DFT results

Compound	Case	Functional	Hirshfeld charge of the titanium atom [e]	Minimum Hirshfeld atomic charge q(Cl) [e]	Highest Hirshfeld charge on any Cl atom [e]	Hirshfeld group charge of the hexafluoroacetylacetonato ligand [e]	Hirshfeld spin on Ti	Minimum stockholder (Hirshfeld) spin population at an individual Cl atom
gaseous TiCl3(hfac)⁻	doublet, anion of: trichloro(hexafluoroacetylacetonato)titanium	ωB97X-D3(BJ)	0.33	-0.35	-0.31	-0.36	0.91	0.01